Calculated properties

When the (010) surface plane of Ta4TiC5 (tantalum titanium carbide) in Immm, No. 71 (8.8 Å film) is calculated with r²SCAN, the surface energy is 1.65 J/m2.

When the (10-10) surface plane of Zr3CuAl3Si2 (zirconium copper aluminum silicide) in P-62m, No. 189 (11.6 Å film) is calculated with TASK, the work function is 3.17 eV.

We ran HSE on a neutral La-site vacancy (V_La) (site 1 of 3) in SrLa3Ti4O12 (strontium lanthanum titanium oxide) in Pmm2, No. 25 (40-atom cell) and found that its density of states within about 0.4 eV of the Fermi level is 0.228 states/eV per atom.

We ran MACE-MPA-0 (machine-learned potential) on InAlGa4Sc2O12 in C2, No. 5 and found that its shear modulus (Hill average) is 68.41 GPa, its Young's modulus (Hill average) is 178.0 GPa, its highest zone-centre vibration of the computed cell is 699.1 cm⁻¹, its energy of mixing from ScGa2AlO6 and ScGa2InO6 in the C2/c structure is 14.72 meV/atom, its Poisson's ratio (Hill average) is 0.301 and its longitudinal speed of sound in a polycrystal is 6.953 km/s.

We ran r²SCAN on the (010) surface plane of Sr4SbBr5 in C2/m, No. 12 (9.2 Å film) and found that its ionization energy is 3.85 eV.

When Sn3S5Se in Cm, No. 8 is calculated with B1WC, the calculated band gap is 2.04 eV.

We ran GGA-PBEsol on the (10-10) surface plane of Fe-Co-Ni compound FeCoNi2 in P-3m1, No. 164 (4.3 Å film) and found that its surface energy is 2.48 J/m2.

We ran GLLB-SC on Mg2SiGeP2As2 in C2 and found that its hole mass (harmonic mean over directions) is 0.346 m_e.

When a neutral Sn-on-Se antisite (site 1 of 3) in Sc6SnSe5 in C2/m (36-atom cell, from the pure elements) is calculated with GGA-PBEsol, the formation energy is 2.09 eV.

We ran GGA-PBEsol on the Mn-Rh-Ga compound Mn2RhGa in F-43m, No. 216 (remark: not the ground state; doubtful) and found that its density of states within about 0.4 eV of the Fermi level is 1.122 states/eV per atom and its spin polarisation near the Fermi level is -24.95 %.

When a Bi substitutional on P (Bi_P) in cubic gallium phosphide (1 in 16) is calculated with GGA-PBEsol, the substitution energy is 1.64 eV.

We ran HSE on the (0001) surface plane of Fe-Ni compound Fe2Ni7 in P-31m, No. 162 (6.0 Å film) (remark: doubtful: it includes the strain energy of another functional's geometry) and found that its surface energy is 1.56 J/m2.

We ran OFR2 on HfMoN (hafnium molybdenum nitride) in P4/nmm, No. 129 (remark: doubtful: it includes the strain energy of another functional's geometry) and found that its formation energy is -1.33 eV/atom.

When a nanosheet of SnAt2 in P63mc, No. 186 (2 layers) is calculated with rVV10, the calculated band gap is 1.33 eV.

When In3Au3S3TeSe2 in Cm, No. 8 is calculated with PBEsol+D3(BJ), the density of states within about 0.4 eV of the Fermi level is 0.270 states/eV per atom.

We ran HSE on a neutral Ta vacancy in Ta2Nb3Ru5 in P2/m (30-atom cell, from the pure elements) (remark: doubtful: it includes the strain energy of another functional's geometry) and found that its formation energy is 4.07 eV.

We ran r²SCAN on the La-Sc-Ni compound LaSc2Ni in P4/mmm, No. 123 and found that its density of states within about 0.2 eV of the Fermi level is 1.106 states/eV per atom and its mean Fermi velocity is 3.300 10⁵ m/s.

We ran DFT-LDA on neutral antisite In on the As sublattice (In_As) in In3PAsSb in P-4m2, No. 115 (24-atom cell) and found that its largest spin moment on one atom is 0.000 μB.

When a neutral Ga-site vacancy (V_Ga) (8-fold site) in Ba-Mg-Ga compound BaMg6Ga4 in P-6m2, No. 187 (33-atom cell, from the pure elements) is calculated with HSE (remark: doubtful: it includes the strain energy of another functional's geometry), the formation energy is 1.11 eV.

When iron(II,III) sulfide (Fe3S4) in C2/m, No. 12 is calculated with GGA-PBEsol (remark: doubtful: it relaxed to a cell whose proportions differ from the given one's by over 8%), the formation energy is -0.57 eV/atom.

We ran vdW-DF3-opt1 on a neutral Hg-site vacancy (V_Hg) in Sr-Hg-Sn compound SrHgSn in Cmc21, No. 36 (24-atom cell, from the pure elements) (remark: doubtful: it includes the strain energy of another functional's geometry) and found that its formation energy is 1.15 eV.

We ran HSE on the (100) surface plane of Tl5BiTe4 (thallium bismuth telluride) in C2/m, No. 12 (9.6 Å film) and found that its calculated smallest direct gap is 1.131 eV.

We ran HSE12s on the Mg-Sc-Au-Zn compound Mg3Sc2Au2Zn in P-4m2, No. 115 and found that its density of states within about 0.4 eV of the Fermi level is 0.421 states/eV per atom.

We ran HSEsol on the (010) surface plane of ScInZnSe3 (scandium indium zinc selenide) in P21/m, No. 11 (5.8 Å film) and found that its calculated smallest direct gap is 1.965 eV.